{"formula": "Cr3Co", "sg": "Pm-3n", "xc": "OFR2", "net spin moment [μB per atom]": 0.49}
{"formula": "SiMnSe4", "sg": "C2/m", "case": "(100)-plane biaxial strain: +1%", "xc": "r²SCAN+rVV10", "net spin moment [μB per atom]": 0.49}
{"formula": "Fe6AlGaSi4", "sg": "P6/mmm", "xc": "rVV10", "net spin moment [μB per atom]": 0.68}
{"formula": "Co2Pt2Cu3", "sg": "C2/m", "case": "+0.75% biaxial strain in the (001) plane", "xc": "HSE03", "net spin moment [μB per atom]": 0.69}
{"formula": "NbCrPt6", "sg": "P4/mmm", "xc": "r²SCAN", "net spin moment [μB per atom]": 0.45}
{"formula": "Fe2CrCSn", "sg": "P4/mmm", "case": "-2% biaxial strain in the (001) plane", "xc": "r²SCAN+SOC", "net spin moment [μB per atom]": 0.90}
{"formula": "KCrF2Cl2", "sg": "P4/mmm", "case": "using the KTiF2Cl2 cell parameters", "xc": "PBEsol", "net spin moment [μB per atom]": 0.50}
{"formula": "Ti4CoCu8Al3", "sg": "P4/mmm", "case": "(001)-plane biaxial strain: -0.8%", "xc": "PBEsol", "remark": "doubtful", "net spin moment [μB per atom]": 0.21}
{"formula": "V2W3O12", "sg": "Pbcn", "xc": "r²SCAN+D3(BJ)-ATM", "net spin moment [μB per atom]": 0.24}
{"formula": "Rh4NiCu", "sg": "P3m1", "xc": "LDA", "net spin moment [μB per atom]": 0.21}
{"formula": "Fe7Au9", "sg": "I4/mmm", "case": "using the Fe7Pd9 cell parameters", "xc": "r²SCAN", "net spin moment [μB per atom]": 0.23}
{"formula": "Sc3HfCo4", "sg": "Pmmm", "xc": "BEEF-vdW", "net spin moment [μB per atom]": 0.18}
{"formula": "MnFeHfSn2", "sg": "I-4m2", "xc": "HSE06", "net spin moment [μB per atom]": 1.25}
{"formula": "Ti3VO8", "sg": "Immm", "xc": "HSE06", "net spin moment [μB per atom]": 0.08}
{"formula": "MnFe2Pd2Ni7", "sg": "Pmm2", "case": "(001)-plane biaxial strain: -3%", "xc": "vdW-DF", "net spin moment [μB per atom]": 1.16}
{"formula": "Mn3AsCl2Br", "sg": "Pm", "case": "on the lattice of Cd3AsCl2Br", "xc": "r²SCAN", "net spin moment [μB per atom]": 2.14}
{"formula": "CoNi5Cu4", "sg": "P4/mmm", "case": "-1.6% [100] uniaxial strain", "xc": "r²SCAN", "net spin moment [μB per atom]": 0.38}
{"formula": "MnFe2PtNi2", "sg": "P4mm", "xc": "SCAN+rVV10", "remark": "doubtful", "net spin moment [μB per atom]": 0.00}
{"formula": "NbCo2Cu", "sg": "I4/mmm", "case": "using the MoCo2Cu cell parameters", "xc": "HSE12s", "net spin moment [μB per atom]": 0.85}
{"formula": "PtNi3", "sg": "I4/mmm", "case": "spins alternating (100) planes", "xc": "PBEsol", "net spin moment [μB per atom]": 0.00, "experiment": "Ni0.75Pt0.25 (alloy): saturation moment per atom 0.44 μB"}
{"formula": "DyIBr", "sg": "P21/m", "case": "on the lattice of LaIBr", "xc": "HSE06+D3(BJ)", "net spin moment [μB per atom]": 1.33}
{"formula": "Co2NiAl", "sg": "P4/mmm", "xc": "r²SCAN", "net spin moment [μB per atom]": 0.77}
{"formula": "BaCrMoO6", "sg": "Cm", "case": "on the lattice of CaCrMoO6", "xc": "PBEsol", "net spin moment [μB per atom]": 0.22}
{"formula": "TiVCr2N4", "sg": "Pmmm", "case": "P = 6 GPa", "xc": "LDA", "net spin moment [μB per atom]": 0.49}
{"formula": "U4Ir4TlIn", "sg": "P4/m", "case": "+0.75% biaxial strain in the (001) plane", "xc": "r²SCAN", "net spin moment [μB per atom]": 0.78}
{"formula": "FeCo2Ni", "sg": "I-4m2", "case": "(001)-plane biaxial strain: -0.8%", "xc": "LDA", "net spin moment [μB per atom]": 1.50}
{"formula": "CsTiI3", "sg": "P63/mmc", "xc": "r²SCAN", "net spin moment [μB per atom]": 0.40}
{"formula": "IrNi7", "sg": "Fm-3m", "case": "+3% [001] uniaxial strain", "xc": "PBEsol", "remark": "doubtful", "net spin moment [μB per atom]": 0.51}
{"formula": "MnS2", "sg": "R-3m", "xc": "r²SCAN", "net spin moment [μB per atom]": 1.00}
{"formula": "IrIn2BiO8", "sg": "Cmmm", "case": "+1.6% biaxial strain in the (001) plane", "xc": "PBEsol+SOC", "net spin moment [μB per atom]": 0.10}
{"formula": "Ba2HfFeO6", "sg": "Fm-3m", "xc": "r²SCAN", "net spin moment [μB per atom]": 0.40}
{"formula": "CrPTe3", "sg": "C2/m", "case": "+2% biaxial strain in the (001) plane, other dimensions held", "xc": "rev-vdW-DF2", "net spin moment [μB per atom]": 0.54}